DFT results

* 4H-SiC (P63mc), Fe on Si's site, 4H polytype, charge -2, spin 2, on the hexagonal site of Si, about Cs symmetry, nucleus: Si with 4 C at 1.82 to 1.91 Å, 3.07 Å from the atom with the most spin, mean of 3 alike: HSE06 (remark: sensitive to the k-mesh; the isotropic part lacks core polarization) ²⁹Si A-tensor principal component of least magnitude -5.77 MHz, middle principal silicon-29 HFC value by magnitude -6.25 MHz, largest-magnitude principal value of the ²⁹Si hyperfine tensor -7.55 MHz
* silicon, Fe–H complex (Fe_{i}–H_{i}), charge +2, spin 3/2, about Cs symmetry, nucleus: Si with 4 Si at 2.34 to 2.36 Å, 4.79 Å from the atom with the most spin, mean of 2 alike: HSE06 (remark: the isotropic part lacks core polarization) ²⁹Si A-tensor principal component of least magnitude -1.57 MHz, middle principal silicon-29 HFC value by magnitude -1.64 MHz, largest-magnitude principal value of the ²⁹Si hyperfine tensor -3.80 MHz
* β-silicon nitride, Fe interstitial, charge -2, spin 1, about Cs symmetry, nucleus: Si with 4 N at 1.80 to 1.82 Å and 1 Fe at 2.42 Å, 2.42 Å from the atom with the most spin: HSE06 (remark: the isotropic part lacks core polarization) ²⁹Si A-tensor principal component of least magnitude 49.1 MHz, middle principal silicon-29 HFC value by magnitude 49.5 MHz, largest-magnitude principal value of the ²⁹Si hyperfine tensor 57.7 MHz
* α-quartz SiO2 (P3221), C on O's site next to N on O's site, charge 0, spin 1/2, about C1 symmetry, nucleus: Si with 3 O at 1.62 to 1.64 Å and 1 C at 1.86 Å, 1.86 Å from the atom with the most spin: HSE06 (remark: the isotropic part lacks core polarization) ²⁹Si A-tensor principal component of least magnitude 41.8 MHz, middle principal silicon-29 HFC value by magnitude 45.9 MHz, largest-magnitude principal value of the ²⁹Si hyperfine tensor 48.0 MHz
* sinoite (disilicon dinitride oxide), N–vacancy complex (N_{O}–V_{O}), charge 0, spin 1/2, about Cs symmetry, nucleus: Si with 4 N at 1.69 to 1.73 Å, 1.69 Å from the atom with the most spin, mean of 2 alike: HSE06 (remark: the isotropic part lacks core polarization) ²⁹Si A-tensor principal component of least magnitude 30.0 MHz, middle principal silicon-29 HFC value by magnitude 32.7 MHz, largest-magnitude principal value of the ²⁹Si hyperfine tensor 33.9 MHz
* zinc-blende SiGe (F-43m), vacancy of Si next to interstitial H, an ordered alloy, charge -2, spin 1/2, about Cs symmetry, nucleus: Si with 4 Ge at 2.40 to 2.42 Å, 6.3 Å from the atom with the most spin, mean of 2 alike: HSE06 (remark: the isotropic part lacks core polarization) ²⁹Si A-tensor principal component of least magnitude -9.01 MHz, middle principal silicon-29 HFC value by magnitude -9.33 MHz, largest-magnitude principal value of the ²⁹Si hyperfine tensor -16.1 MHz